According to r²SCAN+D3(BJ)-ATM, a neutral Cl monovacancy (V(Cl)) in rhombohedral Cl6 In1 Li2 Rb1 (space group R-3) (30-atom cell, μ_i = μ_i(pure element)) (remark: doubtful: it includes the strain energy of another functional's geometry) has a formation energy of 3.40 eV. At the HLE16 level, the (1 0 0) face of orthorhombic Cl5 Cs1 Pb2 (space group Immm) (10.8-Å-thick slab) shows an electron affinity of 3.49 eV. According to r2SCAN, Ta4ReMo2Ir (space group Pmmm) has a volume of 16.4 Å³ per atom. According to HISS, the (11-20) face of rhombohedral Ag1 As1 O3 (space group R-3) (9.8-Å-thick slab) has an ionization potential of 7.92 eV. At the r2SCAN level, As substituting for Te (site 2 of 4) in Pb3Sn2SeTe4 (space group Cm) (1 in 12) shows a substitution energy of 1.09 eV. According to r2SCAN, a neutral Pt vacancy in LaRhPtAl2 (space group P4/nmm) (30-atom cell) has a density of states within about 0.4 eV of the Fermi level of 0.540 states/eV per atom. According to PBEsol+U, the (0 0 1) face of scheelite-type ScVO4 (space group I41/a) (5.3-Å-thick slab) has an ionization potential of 7.81 eV. At the rVV10 level, P substituting for S (site 4 of 6) in ZrSn4S6Se4 (space group P3m1) (1 in 18) (remark: doubtful: the cell isn't fully relaxed) shows a net spin moment of the cell of 1 μB and a largest spin moment on one atom of 0.325 μB. At the LDA level, the (11-20) face of rhombohedral ordered In0.5Al0.5As0.5Sb0.5 (space group R3m) (6.5-Å-thick slab) (remark: doubtful: it includes the strain energy of another functional's geometry) shows a surface energy of 0.65 J/m². At the r2SCAN level, the (1 0 0) face of tetragonal Cu1 In1 Pd2 (space group I4/mmm) (8.1-Å-thick slab) shows a surface energy of 1.43 J/m². At the PBEsol+D3(BJ)-ATM level, a neutral C monovacancy (V(C)) (site 3 of 5) in orthorhombic C7 Ge1 Si8 (space group Pmm2) (32-atom cell, μ_i = μ_i(pure element)) (remark: doubtful) shows a formation energy of 1.95 eV. At the SG4 level, Zn substituting for Hg (Zn(Hg)) (site 3 of 3) in monoclinic Hg3 S1 Se2 (space group Cc) (on 1 of 18 sublattice sites) shows a calculated gap between filled and empty levels of 0.000 eV.